We ran rev-vdW-DF2 on the reaction Rh(MeCp)* → Rh(cyclo[C(CH2)CHCHCHCH])* + H* on Rh(100) (remark: this method puts whole depositions too far uphill; a ligand is bound by another atom than usual; an adsorbate's ring lies on the surface, and has nearly left its metal) and found that its reaction energy at infinite separation of the adsorbed species is -0.45 eV.

When the reaction AlF* + H* → Al* + HF* on Al-terminated D023-ZrAl3(110) is calculated with rev-vdW-DF2 (remark: this method puts whole depositions too far uphill), the reaction energy at infinite separation of the adsorbed species is 1.60 eV.

When the reaction CHCHCCH(O)CH2CH2CC* → CCHCCH(O)CH2CH2CC* + H* on Ir(100) is calculated with r2SCAN+rVV10//rev-vdW-DF2 (remark: not checked against measurements), the reaction energy at infinite separation of the adsorbed species is 0.21 eV.

When NH3* + Cl* → NH2* + HCl* over Ru(0001) at an Cl precoverage of 5.9 per nm² (cell cross-section 1.02 nm^2) is calculated with optB88-vdW//rev-vdW-DF2 (remark: not checked against measurements), the reaction energy at infinite separation of the adsorbed species is 1.49 eV.

When the etch step (*Ge)2GeBr2 + Br2(g) → (*Ge)GeBr3 + *GeBr (Br2 breaking the Ge-Ge back bond; once the site has reacted with 1 HBr) on Ge(100)-(2×1), with one H on each dimer atom (1.28 nm² cell) is calculated with rev-vdW-DF2//r2SCAN+rVV10 (remark: not checked against measurements), the ΔE (separated reactants → product) is -1.19 eV and the reaction energy from separated reactants to product at the most favorable site found is -1.34 eV.

When the reaction CuCl* + H* → Cu* + HCl* on Al-terminated θ-CuAl2(001) precovered with 19.2 H per nm² (cell cross-section 1.46 nm^2) is calculated with RPBE//rev-vdW-DF2 (remark: this method puts whole depositions too far uphill), the reaction energy at infinite separation of the adsorbed species is 0.80 eV.